compound & case & functional & remark & result \\
\hline
amorphous SiO$_{2}$ with 4.1 × 10¹⁴ Si-CH$_{3}$ groups/cm² & etch step (*O)3Si(CH3) + H2O(g) → (*O)2Si(CH3)(OH) + *OH (H2O breaking the Si-O back bond), at the Si atom initially coordinated to three O at 1.61, 1.64 and 1.66 Å and one C at 1.84 Å, breaking the 1.66 Å bond, 1.45 nm² supercell & HSE06-D3(BJ)//r2SCAN+rVV10 with a CCSD(T) cluster correction & r2SCAN+rVV10 missed its lab check on barriers; may include the release of crowding strain; one patch of a glass that a learned potential made; one site of one small amorphous model & E$_{a}$ (from the adsorbed state) 1.80 eV; E$_{TS}$ (relative to separated reactants) 1.41 eV; reverse barrier height 2.42 eV \\
otherwise clean Si(001)-2×1 with its in-plane lattice constant strained by +1.5% & reaction Cl* + H* → HCl(g) (recombinative desorption) at the two atoms of one dimer (Si-Cl and Si-H), periodic surface cell, 2.44 nm² & HSE06-D3(BJ)//r2SCAN+rVV10 & r2SCAN+rVV10 missed its lab check on barriers; a lower path may exist; no saddle was found & activation energy barrier (E$_{a}$) 2.86 eV; effective energy barrier including the desorption step (largest climb from any state to any later state) 2.86 eV \\
β-Si$_{3}$N$_{4}$(0001) with mixed NH$_{2}$ (6.0 per nm²) and NH (6.0 per nm²) termination & reaction N-HfCl3* + NH3 → N-HfCl2(NH2)* + HCl (co-reactant's ligand exchange; following N-H* + HfCl4 → N-HfCl3* + HCl; the grafted Hf is bonded to one N and three NH2 of the surface), periodic surface cell, 1.50 nm² & rev-vdW-DF2//r2SCAN+rVV10 & r2SCAN+rVV10 missed its lab check on barriers & E$_{a}$ from the adsorbed state 1.38 eV; TS energy vs. separated reactants 0.88 eV; E$_{a}$,rev (from an intermediate) 1.07 eV; effective energy barrier including the desorption step (largest climb from any state to any later state) 1.65 eV \\